Simulation summary

RPBE on r2SCAN geometries gives Bi impurity in copper dialuminide (CuAl₂) in I4/mcm (element-rich limits at μ_i = μ_i(pure element) or where a vacancy formation energy reaches zero, other compounds neglected) (remark: the same calculation in r2SCAN missed its lab check; this route is in doubt) an activation energy for Al-vacancy-mediated diffusion at equilibrium under Cu-rich conditions, referenced to the most stable site of 1.46 eV and an Al-rich equilibrium activation enthalpy of diffusion via V_Al, with its most stable site as the zero of energy of 1.69 eV.
PBE0-D3(BJ) on r2SCAN+rVV10 geometries gives one H2 molecule in LaAlO₃ glass (at the minimum-energy site of one simulation cell, centre 2.4 Å from the closest atom of the guest-free glass, closest contact H···O = 2.29 Å) (remark: not checked against measurements; a learned potential made the glass) a ΔE_sol (free gas → dissolved state, negative if exothermic) of 0.05 eV.
HSE06 on r2SCAN+rVV10 geometries predicts that sphalerite-type GaN with Be and Hf occupying 16.7% and 16.7% of the cation sublattice, respectively (fully relaxed Ga₃₂Be₈Hf₈N₄₈ supercell, one special quasi-random structure) (remark: not checked against measurements; sensitive to the k-mesh or electronic state) has an energy relative to the wurtzite-type (B4) structure of 28.5 meV per formula unit.
rev-vdW-DF2 gives the step CH₃OH* → CH₃O* + H* on DMPD-precovered Ru(0001) (1.3 DMPD/nm²) (1.59 nm² cell, dmpd: 2,4-dimethylpentadienyl) (remark: this method missed its lab check on clean surfaces' barriers; the clean surface's cell may differ in width) a transition-state energy relative to that on the clean surface, both referenced to the gas phase of -0.08 eV.
B3LYP-D4/C-PCM with no outer waters predicts that aqueous [La(C10H12N2O8)(H2O)3]⁻ (roughly capped square antiprismatic, singlet, ligand bound by 2 amine N and 4 carboxyl O; ligand, in any protonation state: ethylenediaminetetraacetate) has a length of the shortest bond between La and a carboxyl O of the ligand of 2.476 Å, a maximum La–O(carboxyl) bond distance of 2.612 Å, a lanthanum–amine nitrogen bond length of 2.840 Å, a shortest lanthanum–water bond length of 2.738 Å and a La–H2O bond length (max) of 2.877 Å.
ωB97M-V/SMD//B3LYP-D4 predicts that hydrolysis of the Si–O bond in the SiO₂ cluster model Si(OH)F₂-OSiH₃ by H2O in aqueous solution (in water alone, 1 additional explicit solvent water, associative mechanism) (remark: this method missed its lab check; in ωB97M-V/SMD it lies below a neighboring minimum, so is no barrier from that side) has a Gibbs free energy of TS3 (H transfer) relative to the separated reactants at 25 °C of 54.4 kJ mol⁻¹ and a Gibbs free energy change at 25 °C on going from the separated reactants to transition state 4 (breaking of the Si-O bond) of 38.6 kJ mol⁻¹.
r2SCAN+rVV10 predicts that Mo(211) slab, initially bare, with Br surface coverage of 12.4 atoms per square nanometre (0.97 nm^2 surface supercell) (remark: a rebuilt layer, which a real surface needn't reach; r2SCAN+rVV10's magnetism here may be an artefact) has an avg. Bader partial charge prior to modification, surface Mo binding 1 added Br of 0.01 e, a Q_Bader (mean, after modification) of surface Mo bonded to 1 added Br of 0.19 e, a starting mean length of the surviving Mo–Mo back bonds at surface Mo to which 1 added Br will be bonded of 2.697 Å and a post-modification average Mo–Mo back-bond distance (unbroken bonds) at surface Mo sites with 1 added Br of 2.703 Å.
harmonic transition-state theory on RPBE//rev-vdW-DF2 gives the reaction Rh(CH2CHCH2)(CO)2* → Rh(CH2CHCH)(CO)2* + H* on Si-terminated MnP-type RhSi(011) (axes b < a < c) precovered with 3.8 CH2CHCH2 per nm² (cell cross-section 1.58 nm^2) (remark: the layer has a lower arrangement that the search missed; the barrier may be far too high, as the path may not begin at the reactant's lowest pose; the barrier may be too low, as DFT didn't follow the whole path; may be too fast, as any rise to the separated fragments isn't counted; the reactant is unbound in this method, so this means little) a log10 of the forward rate constant in s⁻¹ at 200 °C of 5.8, a log10 of the forward rate constant in s⁻¹ at 300 °C of 7.3 and a log10 of the forward rate constant in s⁻¹ at 400 °C of 8.5.